Crystal & Space group & Case & Theory & Result \\
\hline
Rh & Fm$\bar{3}$m & P_Rh at the 60° 1/2⟨110⟩ dislocation, dislocation with b = 1/2⟨110⟩ lying along ⟨110⟩ in the (111) slip plane, defect–image distance 8.0 Å along the line & DFT (PBEsol) & nearest-neighbor distance of P at the dislocation core 2.39 angstrom; Löwdin Q(P), core site -0.05 e; separation between the most favourable binding site and the centre of the dislocation core 3.0 angstrom; Voronoi excess volume of its most favourable core site before segregation -2.5 % \\
W & Im$\bar{3}$m & substitutional P (W site) at the mixed-character 1/2⟨111⟩ dislocation with 71° between line and Burgers vector, dislocation with b = 1/2⟨111⟩ lying along ⟨111⟩ in the (110) slip plane, defect–image distance 8.2 Å along the line & DFT (PBEsol) & nearest-neighbor distance of P in the bulk 2.71 angstrom; Lowdin charge of P, bulk -0.11 e \\